Crystal  Symmetry  Case  Functional  Remark  Result
sapphire (Al₂O₃)  -  Si-for-Al substitution paired with the H interstitial, ground-state configuration in each charge state  DD-r2SCAN  not checked against measurements  relaxation volume (charge state -1, electron reservoir at the VBM) 9.9 Å3; V_rel (q = -1, EF = CBM) 1.9 Å3
bare, unpassivated amorphous InGaZnO₄  -  Ta atom (in C10H30N5Ta; bonded to 5 N, and to O of the surface) of reacted Ta(NMe2)5 (split into C8H24N4Ta (on Ga and O) and C2H6N (on Ga)), adsorbate coverage of 0.86 per nm²  PBEsol ΔSCF on r2SCAN+rVV10 geometries  its lab check passed, but had no case like this; one small patch, and a learned potential made the glass; its calibration, in a metal, may not carry over; other products may be lower; less sure for a transition metal in a compound  Ta 4f7/2 XPS binding energy referred to the vacuum level of the surface before adsorption and calibrated to a single measured peak 30.27 eV
clean ruthenium (0001) surface  -  reaction [C5H6O2]H* + Ru(dmpd)2 → [C5H6O2]Ru(dmpd)* + Hdmpd (Ru(dmpd)2 = bis(2,4-dimethylpentadienyl)ruthenium) at a full inhibitor layer of acetylacetone (enol) (bound by Hacac → C5H7O2* + ½ H2; 2.5 per nm²), less one molecule per cell,, in-plane cell area 1.57 nm²  r2SCAN+rVV10  not checked against measurements  ΔE_rxn (separated reactants → adsorbed products) -0.11 eV; energy of the separated products relative to the separated reactants -0.06 eV
Rh_2 supported on α-cristobalite SiO₂(101) with Si-CH₃ groups at a coverage of 4.9 nm⁻²  -  most stable configuration found, no reaction with the surface  rev-vdW-DF2  the same calculation in r2SCAN+rVV10 missed its lab check; rests on an intact structure that is metastable against reacting with the surface  per-atom energy with the bulk metal as zero 3.96 eV; cohesive energy per atom of the adsorbed cluster, including its bonding to the surface, vs. free atoms (positive = bound) 2.15 eV
w-Ga₀.₇₅Sc₀.₂₅N:In with In at 8.33% of cation sites  -  zero pressure, one Ga₃₂Sc₁₂In₄N₄₈ SQS, single-domain state  PBEsol  not checked against measurements  e33 1.48 C/m2; e31 -0.51 C/m2; e15 -0.28 C/m2; piezoelectric stress constant e31,f of a clamped thin film -1.20 C/m2
NbAs  I41md  free-standing 1.18 nm thick (001) film, 8 atomic layers, unlike faces with the top one Nb-terminated, with 8.3 O atoms/nm² adsorbed in an ordered layer on the top face, 300 K, current along the more conductive in-plane <100> axis  PBEsol on rescaled r2SCAN geometries  not checked against measurements  ballistic conductance per unit width for a Fermi level shift of -0.2 eV 6.79 G₀/nm; ballistic conductance per unit width for a Fermi level shift of -0.1 eV 6.18 G₀/nm; ballistic conductance per unit width for a Fermi level shift of +0.1 eV 4.31 G₀/nm; ballistic conductance per unit width for a Fermi level shift of +0.2 eV 4.55 G₀/nm
Ir  Fm3̄m  P interstitial  r2SCAN + defect scattering theory  spin-orbit coupling would change it  dilute-limit defect resistivity per at.% 4.68 μΩ cm per at.%
wurtzite GaN with Zn on 8.33% of the cation sites and Ti on 8.33% of the cation sites  -  (0001) film at +2% biaxial strain, one quasi-random Ga40Zn4Ti4N48 cell  PBEsol  the same calculation in r2SCAN+rVV10 missed its lab check  ion-clamped dielectric constant perpendicular to c 6.46; electronic dielectric constant along [0001] 6.74
amorphous indium zinc oxide with an atomic In:Zn ratio of 2:1  -  O atom (bonded to 3 In and 1 Zn; 3.05 Å from the defect) at an O vacancy (charge 0; the missing O was bonded to 3 In; nearest metals In at 1.6 Å, In at 2.0 Å, In at 2.3 Å, In at 3.6 Å and In at 3.6 Å)  r2SCAN  not checked against measurements; a learned potential made the glass; it may ionize in a larger cell; with the core hole its sign may differ  initial-state O 1s core-level shift (CLS) from the mean O binding energy in the defect-free film -0.06 eV; O 1s BE shift (initial state only, same atom, defective minus pristine) 0.16 eV
cyclo[CH₂CH₂CH₂CH₂CH₂CH₂]* → cyclo[CH₂CH₂CH₂CH₂CH₂CH]* + H* on Cu(111)  -  -  r2SCAN+rVV10//rev-vdW-DF2  not checked against measurements  reaction energy with each species adsorbed separately 0.82 eV
amorphous gallium zinc oxide with an atomic Ga:Zn ratio of 1:2  -  O atom (bonded to 1 Ga and 2 Zn; 2.87 Å from the defect) at interstitial H (charge +1; as a hydroxyl; nearest metals Ga at 2.4 Å, Zn at 2.5 Å, Zn at 2.6 Å, Ga at 2.8 Å and Zn at 3.1 Å)  HSE06 on r2SCAN geometries  such values missed their lab check; a learned potential made the glass; the sign means little, as η is near 1  ¹⁷O quadrupole coupling C_Q (eQV_zz/h) -3.02 MHz
the reaction RuCl2(CO)* → RuCl2* + CO* on Ru/Si-terminated CsCl-type RuSi(110)  -  -  harmonic transition-state theory on RPBE//rev-vdW-DF2  -  log₁₀ of the forward rate constant kf (s⁻¹) at 200 °C 0.9; log₁₀ of the forward rate constant kf (s⁻¹) at 300 °C 2.9; log₁₀ of the forward rate constant kf (s⁻¹) at 400 °C 4.4; lg(k_rev/s⁻¹) at 300 °C, site-normalised, unit coverages 1.3